Computed values

Within r²SCAN, the Pd-Cu-Zn compound Pd8CuZn2 (C2/m) is found to have an absorption cross section per particle volume (C_abs/V) for a small sphere immersed in water, 400 to 700 nm of 18 μm²/μm³ and an absorption cross section per particle volume (C_abs/V) for a small sphere immersed in water, 700 to 1350 nm of 4.0 μm²/μm³. Within r²SCAN, the Nb-Au compound Nb2Au (I4/mmm) is found to have an absorption cross section per particle volume (C_abs/V) for a small sphere immersed in water, 400 to 700 nm of 13 μm²/μm³ and an absorption cross section per particle volume (C_abs/V) for a small sphere immersed in water, 700 to 1350 nm of 3.7 μm²/μm³. Within r²SCAN, Ca2PtCu (Amm2) is found to have an absorption cross section per particle volume (C_abs/V) for a small sphere immersed in water, 400 to 700 nm of 23 μm²/μm³ and an absorption cross section per particle volume (C_abs/V) for a small sphere immersed in water, 700 to 1350 nm of 8.3 μm²/μm³. Within r²SCAN, the yttrium manganese cobalt boride YMnCoB2 (I-4m2) is found to have an absorption cross section per particle volume (C_abs/V) for a small sphere immersed in water, 400 to 700 nm of 16 μm²/μm³ and an absorption cross section per particle volume (C_abs/V) for a small sphere immersed in water, 700 to 1350 nm of 5.3 μm²/μm³. the Pd-In-Sn compound Pd4InSn (C2/m) was studied in r²SCAN, where its absorption cross section per particle volume (C_abs/V) for a small sphere immersed in water, 400 to 700 nm equals 31 μm²/μm³ and its absorption cross section per particle volume (C_abs/V) for a small sphere immersed in water, 700 to 1350 nm equals 4.8 μm²/μm³. the La-Pt-Ag compound La2Pt2Ag3 (C2/m) was studied in r²SCAN, where its absorption cross section per particle volume (C_abs/V) for a small sphere immersed in water, 400 to 700 nm equals 18 μm²/μm³ and its absorption cross section per particle volume (C_abs/V) for a small sphere immersed in water, 700 to 1350 nm equals 7.0 μm²/μm³. Within r²SCAN, the Pd-Pt-Sn compound Pd12PtSn3 (P4/mmm) is found to have an absorption cross section per particle volume (C_abs/V) for a small sphere immersed in water, 400 to 700 nm of 15 μm²/μm³ and an absorption cross section per particle volume (C_abs/V) for a small sphere immersed in water, 700 to 1350 nm of 3.6 μm²/μm³. the Ca-Mg-Pd compound Ca3MgPd8 (R3m) was studied in r²SCAN, where its absorption cross section per particle volume (C_abs/V) for a small sphere immersed in water, 400 to 700 nm equals 23 μm²/μm³ and its absorption cross section per particle volume (C_abs/V) for a small sphere immersed in water, 700 to 1350 nm equals 4.8 μm²/μm³. the Ti-Au-Al compound Ti2Au8Al (Immm) was studied in r²SCAN, where its absorption cross section per particle volume (C_abs/V) for a small sphere immersed in water, 400 to 700 nm equals 12 μm²/μm³ and its absorption cross section per particle volume (C_abs/V) for a small sphere immersed in water, 700 to 1350 nm equals 5.0 μm²/μm³. the Ba-Rh-Zn compound BaRhZn3 (Pm-3m) was studied in r²SCAN, where its absorption cross section per particle volume (C_abs/V) for a small sphere immersed in water, 400 to 700 nm equals 15 μm²/μm³ and its absorption cross section per particle volume (C_abs/V) for a small sphere immersed in water, 700 to 1350 nm equals 14 μm²/μm³. Within r²SCAN, La2RuRhP2O2 (P-4m2) is found to have an absorption cross section per particle volume (C_abs/V) for a small sphere immersed in water, 400 to 700 nm of 13 μm²/μm³ and an absorption cross section per particle volume (C_abs/V) for a small sphere immersed in water, 700 to 1350 nm of 3.9 μm²/μm³. the cerium oxide CeO (Fm-3m) was studied in r²SCAN+U, where its absorption cross section per particle volume (C_abs/V) for a small sphere immersed in water, 400 to 700 nm equals 46 μm²/μm³ and its absorption cross section per particle volume (C_abs/V) for a small sphere immersed in water, 700 to 1350 nm equals 7.5 μm²/μm³. Within r²SCAN, Y4Ga2C (I4/mmm) is found to have an absorption cross section per particle volume (C_abs/V) for a small sphere immersed in water, 400 to 700 nm of 14 μm²/μm³ and an absorption cross section per particle volume (C_abs/V) for a small sphere immersed in water, 700 to 1350 nm of 3.5 μm²/μm³. Within r²SCAN, the Y-Rh-Cu compound Y2RhCu2 (C2/m) is found to have an absorption cross section per particle volume (C_abs/V) for a small sphere immersed in water, 400 to 700 nm of 18 μm²/μm³ and an absorption cross section per particle volume (C_abs/V) for a small sphere immersed in water, 700 to 1350 nm of 5.7 μm²/μm³. the Mg-Ag-In compound Mg3Ag7In2 (I4/mmm) was studied in r²SCAN, where its absorption cross section per particle volume (C_abs/V) for a small sphere immersed in water, 400 to 700 nm equals 15 μm²/μm³ and its absorption cross section per particle volume (C_abs/V) for a small sphere immersed in water, 700 to 1350 nm equals 4.0 μm²/μm³. Within r²SCAN, the Sr-Ta-Nb-Ir compound SrTaNbIr2 (I-4m2) is found to have an absorption cross section per particle volume (C_abs/V) for a small sphere immersed in water, 400 to 700 nm of 13 μm²/μm³ and an absorption cross section per particle volume (C_abs/V) for a small sphere immersed in water, 700 to 1350 nm of 7.8 μm²/μm³.